Simulation summary

[PBEsol] Σ51 (117)[1-10] symmetric tilt grain boundary in diamond-cubic Si (remark: from thin grains and few k-points, so it can be tenths of an eV off; may depend on the cell's size): highest occupied level relative to the bulk valence band maximum = -0.21 eV, lowest empty level relative to the bulk conduction band minimum = 0.08 eV
[r²SCAN on r²SCAN+rVV10 geometries] 180° polarization domain wall on (11-20) in wurtzite-structure Al0.958B0.042N, armchair 180° wall, one random site decoration, 240 sites (remark: not checked against measurements): wall energy = 296 mJ/m², mean barrier for the wall to move one step, held flat = 284 mJ/m²
[r2SCAN] InGaZnO4 in a low-density amorphous state at 5.53 g/cm³, O atom (bonded to 1 In and 2 Zn; 1.56 Å from the defect) at interstitial H (charge -1; as a hydroxyl; nearest metals Ga at 2.4 Å, Ga at 2.5 Å, Zn at 2.5 Å, Zn at 2.7 Å and In at 2.9 Å) (remark: such values missed their lab check; a learned potential made the glass; metals trap two of the electrons, and in HSE06 such forms are almost never as stable as charge +1; includes a lasting rearrangement of the glass): quadrupole coupling C_Q of ¹⁷O = 3.27 MHz, field-gradient asymmetry η = 0.69
[r²SCAN+rVV10//rev-vdW-DF2] scission of surface-bound SiH3SiH2 into surface-bound SiH3 and SiH2 on the Ni/Si termination of NiSi(111) (remark: the same calculation in rev-vdW-DF2 missed its lab check; the saddle has no imaginary mode on a rigid slab; an earlier saddle may be higher): activation barrier from the adsorbed reactant = 0.06 eV
[HSE06 on r²SCAN+rVV10 geometries] La substituting for Hf paired with an O vacancy at the 180° domain wall on (010) in polar orthorhombic (Pca2₁) HfO2, tetragonal order retained and polar layers in registry across the DW, defect charge +1, sites (0, 0, 0) and (-0.25, -0.25, 0.25) of the nonpolar reference cell, O site coordination 3, 1 pair/53 Å² of DW, DW propagation by intra-tetrahedral O displacement (remark: not checked against measurements): barrier for the same area of wall without the defect = 0.254 eV
[r2SCAN] α-quartz SiO2 (space group P3221), Cu_i-Al_Si pair, charge 0, C1 symmetry, local vibrational mode: the only one, mostly of atoms other than the defect's Al, in a phonon gap (remark: its lab check passed, but had no case like this): harmonic wavenumber = 999 cm-1, harmonic wavenumber (¹⁸O in place of ¹⁶O at an O 1.78 Å from the defect's Al) = 966 cm-1
[r2SCAN] monoclinic ZrO2 (space group P21/c), Ti_Zr center, lowest-energy structure taken separately for each charge (remark: not checked against measurements): relaxation volume (charge -1, Fermi level at the valence band top) = -1.7 Å³, relaxation volume (charge -1, Fermi level at the conduction band bottom) = -1.8 Å³
[LAK on r²SCAN geometries] amorphous InGaZnO_x (In/Ga/Zn molar ratio 1/3/2), O atom (bonded to 2 Ga and 2 Zn; to 1 Ga and 3 Zn without the defect; 1.65 Å from the defect) at an O vacancy holding one H (charge -1; as H on metal; the missing O was bonded to 1 Ga and 3 Zn; nearest metals Ga at 1.6 Å, Zn at 1.6 Å, Ga at 2.0 Å, Ga at 3.2 Å and Ga at 3.3 Å) (remark: such values missed their lab check; a learned potential made the glass; it may ionize in a larger cell; metals trap two of the electrons, and in HSE06 such forms are almost never as stable as charge +1; the sign means little, as η is near 1): quadrupole coupling C_Q of ¹⁷O = 2.65 MHz
[ωB97X-D3(BJ)] gaseous GeF3Br, name: bromotrifluorogermane: Ge-F distance (center to ligand) = 1.704 Å, Ge-Br distance = 2.229 Å, Br-Ge-F angle = 112 degrees, F-Ge-F angle = 107 degrees
[PBEsol on rescaled r²SCAN geometries (VASP)] Ge (space group P63/mmc), interstitial Na at the I3 (T2) stacking fault on (0001), charge +1, relative to its lowest site in the bulk (remark: not checked against measurements): site energy (0.0 Å from the fault's middle, beside 6 Ge) = 0.017 eV
[r2SCAN] beta-Ga2O3 (space group C2/m), Al on Ga's site next to interstitial H, charge +1, on the Ga site with 6 O at 1.94 to 2.08 Å (remark: such values missed their lab check): initial-state O 1s binding-energy shift from the perfect crystal (mean over 2 atoms 1.5 Å from the defect's centre) = 0.29 eV, initial-state O 1s binding-energy shift from the perfect crystal (one atom 2.0 Å from the defect's centre) = 0.32 eV, initial-state O 1s binding-energy shift from the perfect crystal (one atom 2.2 Å from the defect's centre) = 2.20 eV, initial-state O 1s binding-energy shift from the perfect crystal (one atom 2.8 Å from the defect's centre) = 0.15 eV, initial-state O 1s binding-energy shift from the perfect crystal (mean over 2 atoms 3.0 Å from the defect's centre) = 0.23 eV, initial-state O 1s binding-energy shift from the perfect crystal (mean over 2 atoms 3.5 Å from the defect's centre) = 0.39 eV
[r²SCAN on r²SCAN+rVV10 geometries] (0001) face of beta-Si3N4 bearing 6.0 NH2 and 6.0 NH species per square nanometre, C atom (in C2H6Al; bonded to 3 H and Al; one of 2 alike) of the adsorbed product of the step N-H* + AlMe3 → N-AlMe2* + CH4, adsorbed at an areal density of 0.67/nm² (remark: the product may have lower forms): Bader charge of C (ground state) = -0.64 e, Bader charge of C (with the core hole, counting its charge) = -1.32 e, adsorbate's gain of Bader electrons with the core hole (which overstates the charge transfer) = 0.15, range of the initial-state C 1s shifts over the like atoms (highest less lowest) = 0.09 eV
[ωB97M-V//ωB97X-D3(BJ)] gas-phase ion-pair formation e⁻ + WCl5(SMe) → WCl5⁻ + SMe⁺ + e⁻ (remark: not checked against measurements; far from the other functionals): thermochemical threshold energy at 0 K = 6.76 eV
[LC-ωPBE-D3(BJ)/SMD//B3LYP-D4] aqueous cleavage of the Si-Cl bond of Si(OSiH3)2(OH)-Cl (a cluster model of SiO2 with leftover Cl) by water, associative reaction in pure water with 3 more waters included explicitly (remark: this method missed its lab check): Gibbs energy barrier at 25 °C (largest rise from the reactants or any minimum reached first) = 47.6 kJ/mol, log10 of the Eyring rate per bond in s⁻¹ (25 °C, in pure water) = 4.4
[CCSD(T)//PBE0-D3(BJ)] gas-phase reaction ZrBr4 → ZrBr3 + Br (remark: not checked against measurements): reaction enthalpy at 298 K = 406.3 kJ/mol
[PBEsol] Ruddlesden-Popper Ca3Hf2O7, (001) film at -2% biaxial strain, space group Cmc21, the ideal Ruddlesden-Popper cell's axes a ≤ b (remark: the same calculation in PBEsol on the r2SCAN+rVV10 structure missed its lab check): optical permittivity along a = 4.23, optical permittivity along b = 4.23, optical permittivity along c = 4.18
[r²SCAN+rVV10//rev-vdW-DF2] surface reaction CCHCHO(ads) + O(ads) → CCHCO(ads) + OH(ads) on Ru(0001) (remark: not checked against measurements): reaction energy (each species adsorbed separately) = 0.56 eV
[r²SCAN+rVV10] bare Mo(110) surface, reaction MoCl5 → MoCl5* (between the inhibitors) at a full inhibitor layer of butanal (bound by butanal → C4H7O* + ½ H2; 5.9 per nm²), less one molecule per cell,, 1.54 nm² supercell (remark: not checked against measurements; other bonds change too; the inhibitors move aside, over an unknown barrier): reaction energy (from the separated reactants to the adsorbed products) = -1.81 eV
[harmonic transition-state theory on RPBE//rev-vdW-DF2] the reaction Ti(CH3NCH2)(N(CH3)2)* → Ti(N(CH3)2)* + CH3NCH2* on Si-terminated C54-TiSi2(111): log10 of the forward rate constant in s⁻¹ (200 °C) = 5.8, log10 of the forward rate constant in s⁻¹ (300 °C) = 7.0, log10 of the forward rate constant in s⁻¹ (400 °C) = 7.8, log10 of the backward rate constant in s⁻¹ (300 °C, per site at unit coverages) = 3.5
[r2SCAN] wurtzite GaN, Mg_Ga-B_Ga pair, charge -1, C1 symmetry, atom: the defect's B, with 4 N as neighbours: single-atom (Einstein) wavenumber (stiffest axis, with all other atoms held) = 685 cm-1, single-atom (Einstein) wavenumber (middle axis, with all other atoms held) = 597 cm-1, single-atom (Einstein) wavenumber (softest axis, with all other atoms held) = 583 cm-1
[r²SCAN+rVV10] 180° polarization domain wall on (10-10) in wurtzite-structure Al0.833Y0.083B0.083N, zigzag-type IDB*, one random solid-solution snapshot, N = 216 sites: lattice constant a (of a single domain) = 3.144 Å, lattice constant c (of a single domain) = 4.952 Å
[PBEsol] ZrO2 in the polar orthorhombic Pca2_1 structure with Mo replacing 6.25% of the cations and 3.12% of the cation sites left empty for charge compensation, relaxed lattice parameters and positions (zero stress), one Zr29Mo2O64 SQS, no configurational averaging (remark: not checked against measurements): lattice constant a = 5.264 Å, lattice constant b = 5.028 Å, lattice constant c = 5.058 Å
[r²SCAN+rVV10] XeF2 adsorbed on a bare NiAl(110) slab, coverage 1.08 per nm², reacted: split into Xe (unbound) and 2 × F (on Al), 2 Xe-F bonds opened (remark: this method missed its lab check): reactive adsorption energy from the gas (negative if exothermic) = -6.42 eV
[PBE0-D3(BJ)] gaseous Co(Me-amd)2, Me-amd: N,N'-dimethylacetamidinato (remark: a ground state's spin is unsure): shortest Co-N distance (centre to ligand) = 2.016 Å, longest Co-N distance (centre to ligand) = 2.020 Å, intrinsic atomic orbital charge on the central Co = 1.20 e, Bader charge on the central Co = 1.23 e
[r²SCAN + SOC] NiB (space group Cmcm) (remark: not checked against measurements): product ρλ of resistivity and mean free path (constant mean free path, along a) = 14.5 ×10⁻¹⁶ Ω m², product ρλ of resistivity and mean free path (constant mean free path, along b) = 10.8 ×10⁻¹⁶ Ω m², product ρλ of resistivity and mean free path (constant mean free path, along c) = 8.93 ×10⁻¹⁶ Ω m², product ρλ of resistivity and mean free path (constant mean free path, averaged over directions) = 11.0 ×10⁻¹⁶ Ω m²
[a collision-limit estimate on CCSD(T)//PBE0-D3(BJ) with Lindemann falloff] gas-phase reaction CH3N(CH3)CH2CHCH2 → CH3N(CH3)CHCHCH2 + H (remark: not checked against measurements): log10 of an upper bound on the rate constant in s⁻¹ (300 °C, in 100 Pa of N2) = -13.1
[optB88-vdW//rev-vdW-DF2] SiH3N(C(CH3)(NCH(CH3)2))(CH(CH3)2) adsorbed on Co/Si-terminated CoSi2(110) (remark: the same calculation in rev-vdW-DF2 missed its lab check; some starts fell apart, so it may be short-lived): adsorption energy (negative if bound) = -0.89 eV, formation energy (against CH4(g), NH3(g), SiH4(g) and H2(g)) = 5.48 eV
[PBE0-D3(BJ)//ωB97X-D3(BJ)] gas-phase ion-pair formation e⁻ + Co(C2Me2)(CO)(NO) → Co(C2Me2)(CO)⁺ + NO⁻ + e⁻, C2Me2: 2-butyne (remark: not checked against measurements): thermochemical threshold energy at 0 K = 8.02 eV
[r²SCAN with HSE06 band edges] 4H-SiC (space group P63mc), Nb on C's site, on the 2a site with 4 Si neighbours at a mean 1.89 Å (remark: a further charge may be stable): highest stable charge = 3 e, lowest stable charge = -1 e
[ωB97M-V/C-PCM//B3LYP-D4 with no outer waters and a literature proton hydration energy] acid dissociation C4H8NO4⁺ ⇌ C4H7NO4 + H⁺ in water, ligand, in any protonation state: iminodiacetate (remark: the same calculation in ωB97M-V/SMD missed its lab check): pKa at 25 °C = -0.3
[ωB97M-V//ωB97X-D3(BJ)] gaseous BMe2(SMe), name: (methanethiolato)dimethylborane (remark: not checked against measurements): vertical ionization energy = 9.39 eV, adiabatic ionization energy = 8.95 eV
[r²SCAN+rVV10] O2 adsorbed on a bare RuAl(110) slab, coverage 1.00 per nm², reacted: split into 2 × O (on Al and Ru), 1 O-O bond opened (remark: this method missed its lab check; other products may be lower): reactive adsorption energy from the gas (negative if exothermic) = -6.52 eV